## MgPd5Te in P4/mmm
PET-OMat-S (machine-learned potential) results
c44: 62.91 GPa
Poisson's ratio from the Hill-averaged bulk and shear moduli: 0.338
polycrystalline P-wave velocity: 4.377 km s⁻¹
transverse acoustic velocity vT in polycrystalline form: 2.165 km s⁻¹
Debye characteristic temperature from elastic data: 279.4 K

## InGa₃Al₂P₄As₂ in Cm, no. 8
r2SCAN results
average high-frequency dielectric constant: 9.273
mean long-wavelength refractive index: 3.045

## CaCu₂Zn₂ in I4/mmm, no. 139
PBEsol results
lowest Γ-point phonon frequency excluding acoustic modes (imaginary reported as negative): 103.2 cm-1

## C5As4 in R3c
rVV10 results
electron effective mass: 1.08 m0

## BeAg2SnS4 in I-42m
r2SCAN results
hole effective mass (harmonic mean over directions): 0.388 m0

## HfWSi in Fmmm, no. 69
HSE06 results
calculated E_gap: 0.00 eV

## silver aluminate (AgAlO₂) in I4̄2d, no. 122
LDA results
formation energy per atom: -2.07 eV atom⁻¹

## LiMgRhH₆ in F4̄3m, no. 216
r2SCAN results
remark: without LO-TO splitting
highest optical phonon frequency at Γ: 2078 cm-1

## rock salt gallium telluride in Fm3̄m, no. 225, +2.25% biaxial strain in the (001) plane, other dimensions held
PBEsol results
calculated E_gap: 0.00 eV
expt.: unstrained GaTe (layered, C2/m): band gap 1.8 eV (0 K)

## RbPtO₆Br in P312, no. 149, on the lattice of RbPtO6I
r2SCAN results
static dielectric constant ε0: 9.3

## ScNiC₂ in P4/nmm, no. 129
r2SCAN results
intrinsic resistivity at 300 K: 32.4 μΩ·cm

## TiAl₂ in Cmmm, no. 65
PBEsol results
λep: 0.191
mean free path le of conduction electrons at 300 K: 10.91 nm